Computed values

compound  space group  case  theory  frequency below which phonons contribute 50% of κ_L in 100 nm grains [1/cm]  frequency below which phonons contribute 90% of κ_L in 100 nm grains [1/cm]
TbPO4  I41/amd  at 300 K  r²SCAN  87  193
copper magnesium oxide (CuMgO2)  Cmme, #67  at a temperature of 600 K  r²SCAN  136  351
gadolinium ruthenium oxide (GdRuO4)  C2/c, #15  at a temperature of 300 K  r²SCAN  82  366
Ga2CuAsTe2  I-4m2, #119  at a temperature of 600 K  r2SCAN+rVV10  56  111
rubidium manganese phosphide (RbMnP)  P4/nmm, #129  at a temperature of 300 K  r2SCAN+rVV10  60  137
calcium bismuth chromium oxide (Ca2BiCrO6)  P21/m, #11  at a temperature of 300 K  r2SCAN+U  72  278
double perovskite strontium magnesium molybdate  I4/m, #87  at a temperature of 300 K  r²SCAN  135  378
Cd2P3I  C2/c, #15  at a temperature of 300 K  r²SCAN  49  163
Mg2ZnMnO4  I-42m  at 300 K  r2SCAN+U  122  256
BeCa2Si2O7  P-421m, #113  at a temperature of 300 K  r²SCAN  104  450
AlSiS3  P-31m, #162  at a temperature of 600 K  r2SCAN+rVV10  93  192
gadolinium copper tin sulfide (Gd3CuSnS7)  P63, #173  at a temperature of 600 K  r²SCAN  34  89
barium rhodium oxide (Ba2RhO4)  I41/acd, #142  at a temperature of 300 K  r²SCAN  64  337
yttrium manganese aluminum sulfide (Y3MnAlS7)  P63, #173  at a temperature of 600 K  r²SCAN  45  120
MgCoPdO4  Imma  at 600 K  r2SCAN+U  92  238
RbYS4  P4/nbm  at 300 K  r²SCAN  74  174
silver bismuth indium sulfide (Ag2BiInS4)  Pmn21, #31  at a temperature of 300 K  r2SCAN+rVV10  30  169
MoPO4F  C2/m, #12  at a temperature of 300 K  r2SCAN+U  84  230
ZnCuY2As2O2  P-4m2, #115  at a temperature of 300 K  r²SCAN  101  460
HfBa2Se2S2  I4/mmm, #139  at a temperature of 300 K  r2SCAN+rVV10  63  157
thulium uranium oxide (Tm6UO12)  R-3, #148  at a temperature of 600 K  r²SCAN  56  269
orthorhombic praseodymium borate  -  at a temperature of 300 K  r²SCAN  80  246
VO2  C2/c  at 600 K  r2SCAN+U  112  310
cadmium gold fluoride (CdAu2F8)  P4/mcc, #124  at a temperature of 300 K  r²SCAN  40  139